## intermetallic MgMn₂Ga₄ [P4/mbm, #127]
DFT-r2SCAN results
theoretical density: 6.10 g/cm^3
energy relative to competing phases: 119 meV/atom
cohesive energy: 2.87 eV atom⁻¹
total density of states (TDOS) at EF: 0.51 per eV per atom

## yttrium oxide iodide [P4/nmm, #129]
r2SCAN+rVV10 results
theoretical density: 5.44 g/cm^3
energy relative to competing phases: -121 meV/atom
cohesive energy: 5.93 eV atom⁻¹

## Rb3TaS4 [I-43m]
DFT-PBE results
theoretical density: 3.43 g/cm^3
energy relative to competing phases: 50 meV/atom
cohesive energy: 4.09 eV atom⁻¹

## Li2NiCu5 [F222]
DFT-r2SCAN results
theoretical density: 7.04 g/cm^3
energy relative to competing phases: 15 meV/atom
cohesive energy: 3.40 eV atom⁻¹
total density of states (TDOS) at EF: 0.30 per eV per atom

## Mn2Ni2Be [P4/mmm]
r2SCAN+rVV10 results
theoretical density: 7.22 g/cm^3
energy relative to competing phases: 31 meV/atom
cohesive energy: 4.40 eV atom⁻¹
total density of states (TDOS) at EF: 0.39 per eV per atom

## K₂LaIO₆ [P6₃/mmc, #194]
DFT-r2SCAN results
theoretical density: 4.72 g/cm^3
cohesive energy: 4.13 eV atom⁻¹

## BeSiO₃ [Aem2, #39]
DFT-r2SCAN results
theoretical density: 2.70 g/cm^3
energy relative to competing phases: 26 meV/atom
cohesive energy: 6.39 eV atom⁻¹

## Cs₂SrV₄O₁₂ (cesium strontium vanadium oxide) [P4/mmm, #123]
DFT-r2SCAN results
theoretical density: 3.53 g/cm^3
energy relative to competing phases: -3 meV/atom
cohesive energy: 5.64 eV atom⁻¹

## K₂Ta₃I₉ (potassium tantalum iodide) [C2/m, #12]
rev-vdW-DF2 results
theoretical density: 5.84 g/cm^3
energy relative to competing phases: 24 meV/atom

## RbCrSnO₄ (rubidium chromium tin oxide) [Pm, #6]
r2SCAN+U results
theoretical density: 4.86 g/cm^3
energy relative to competing phases: -1 meV/atom

## sodium metatantalate [Im-3, #204]
DFT-r2SCAN results
theoretical density: 7.09 g/cm^3
energy relative to competing phases: -52 meV/atom
cohesive energy: 6.41 eV atom⁻¹
experiment: NaTaO3 (Pnma): density 7.127 g/cm³ (single crystal)

## LaOs₂B₂C [I4/mmm, #139]
DFT-PBE results
theoretical density: 11.51 g/cm^3
energy relative to competing phases: 164 meV/atom
cohesive energy: 7.10 eV atom⁻¹
total density of states (TDOS) at EF: 0.65 per eV per atom

## intermetallic SrCu₄Sn₂ [I4/mcm, #140]
DFT-r2SCAN results
theoretical density: 7.43 g/cm^3
energy relative to competing phases: 34 meV/atom
cohesive energy: 3.65 eV atom⁻¹
total density of states (TDOS) at EF: 0.29 per eV per atom

## (NHS₄Cl₂)(Cl₂) [P1, #1]
r2SCAN+D4 results
theoretical density: 1.86 g/cm^3
energy relative to competing phases: 227 meV/atom

## KPbBiCl₆ (potassium lead bismuth chloride) [F-43m, #216]
r2SCAN+rVV10 results
theoretical density: 3.32 g/cm^3
cohesive energy: 3.02 eV atom⁻¹

## MgGaSe2Br [I-42d]
r2SCAN+rVV10 results
theoretical density: 4.17 g/cm^3
energy relative to competing phases: 46 meV/atom
cohesive energy: 3.46 eV atom⁻¹